DFT results

formula, space group, functional, remark, calculated widest gap in the density of states around EF [eV]
potassium tetraselenoantimonate, R3c, HSE06@PBE, doubtful, 2.316